CuAl2SbSe2 (I-4m2) by rSCAN (remark: doubtful: it includes the strain energy of another functional's geometry) -> heat of formation -0.5 eV/atom
RbNa2Au3BiSb (R3m) by AM05 (remark: doubtful: it includes the strain energy of another functional's geometry) -> heat of formation -0.3 eV/atom
MgZrN2 (P3m1) by vdW-DF3-opt1 -> heat of formation -1.5 eV/atom
Y2ScIrAl3Sn2 (Amm2) by HSE06 -> heat of formation -0.9 eV/atom
Nb2CSe2 (R-3m), input structure in space group R-3m by optB88-vdW -> heat of formation -0.9 eV/atom
MgCd3S2Se2 (R-3m) by r²SCAN -> heat of formation -0.9 eV/atom
CaHgPH (P63mc) by MS-B86bl -> heat of formation -0.4 eV/atom
MgSn2Se3 (Immm) by SOGGA -> heat of formation -0.7 eV/atom
Sr3Ru2Se7 (I4/mmm) by PBEsol -> heat of formation -0.9 eV/atom
Pb4SnSe2Te3 (R3m) by BEEF-vdW (remark: doubtful: it includes the strain energy of another functional's geometry) -> heat of formation -0.5 eV/atom
Ge2Ga2Se5 (P-3m1) by r2SCAN+rVV10 -> heat of formation -0.4 eV/atom
In2TeSe (Ima2) by PBEsol -> heat of formation -0.3 eV/atom
Mg2Zn2SSe3 (P-421m) by PBEsol -> heat of formation -1.0 eV/atom
NbCo2Si (Fm-3m) by SevenNet-0 (machine-learned potential) -> heat of formation -0.4 eV/atom
YScGaN3 (Imm2) by r²SCAN -> heat of formation -1.4 eV/atom
KSnBi (P63mc) by PET-MAD-S 1.6 (machine-learned potential) -> heat of formation -0.4 eV/atom